DFT results

Q: What does r2SCAN give for the magnesium nickel phosphide MgNi$_{6}$P$_{4}$ in P$\bar{6}$m2?
A: The Ni 3d projected DOS at the Fermi level (states/eV per Ni atom) is 0.55 and the P 3p projected DOS at the Fermi level (states/eV per P atom) is 0.34.

Task: estimate the r2SCAN result for intermetallic Pt$_{11}$Al$_{5}$ in P2/m.
Answer: shear modulus 94.5 GPa, elastic modulus 250 GPa, Poisson's coefficient ν 0.32, theoretical density 16.2 g/cm3, bulk modulus under hydrostatic loading 232 GPa and universal elastic anisotropy (A$_{U}$) 0.33

Task: estimate the r2SCAN result for the lithium calcium cobalt hydride LiCa$_{2}$CoH$_{6}$ in Fm$\bar{3}$m.
Answer: Néel transition temperature 40 K, magnetic transition temperature from mean-field theory (MFT) 101 K, Weiss constant θ -330 K and bandwidth of spin-wave excitations 40 meV

Task: estimate the r2SCAN+rVV10 result for K$_{3}$AsS$_{4}$ in Pnma.
Answer: elastic constant C$_{44}$ 11.1 GPa, elastic constant C$_{55}$ 9.8 GPa and elastic constant C$_{66}$ 16.2 GPa

Task: estimate the r2SCAN result for the zirconium carbide Zr$_{6}$C$_{5}$ in P3$_{1}$12.
Answer: plasma energy 2.91 eV, rms band velocity at the Fermi level 4.38 ×10⁵ m/s, electrical resistivity times electron MFP 26.0 ×10⁻¹⁶ Ω m², minimum plasma energy ħω_p 2.21 eV, ω$_{p}$,max 3.20 eV and figure of merit ρλ along the optimal transport axis 21.8 ×10⁻¹⁶ Ω m²

Task: estimate the HSE06 result for triclinic C12H8AgN3O5 in P-1.
Answer: computed energy band gap 1.58 eV

Q: What does r2SCAN give for intermetallic Pd$_{8}$Ga in I4/mmm?
A: The V/N is 14.9 Å³ per atom.

Task: estimate the r2SCAN result for intermetallic MoCrAl in I4mm.
Answer: Mo–Cr nearest-neighbor distance 2.55 Å and Cr–Al nearest-neighbor distance 2.69 Å

Q: What does r2SCAN+rVV10 give for Ga$_{3}$Cu$_{3}$Te$_{4}$Se$_{2}$ in C2?
A: The energy offset between the first and second valence bands is 0.00 eV.

Task: estimate the r2SCAN result for intermetallic TiPd$_{4}$Sn in C2/m.
Answer: 400–700 nm absorption cross section per volume of a sphere in water in the small-particle limit 10 μm²/μm³ and 700–1350 nm absorption cross section per volume of a sphere in water in the small-particle limit 4.7 μm²/μm³

Q: What does r2SCAN give for intermetallic MgZn$_{7}$ in Fm$\bar{3}$m (remark: metallic, and in good metals electrons carry most of the heat)?
A: The bulk modulus divided by modulus of rigidity is 5.13, the longitudinal speed of sound is 3.79 km s⁻¹, the transverse wave speed c$_{T}$ is 1.49 km s⁻¹, the average elastic wave velocity v$_{m}$ is 1.69 km s⁻¹, the Debye temperature is 203 K and the theoretical minimum κ$_{L}$ is 0.62 W/m-K.

Q: What does r2SCAN+rVV10 give for Au$_{4}$Sr$_{2}$GeSb$_{3}$ in P$\bar{4}$m2?
A: The dip position in the reflection spectrum is 420 nm and the reflectance at the local minimum of the reflection spectrum is 44 %.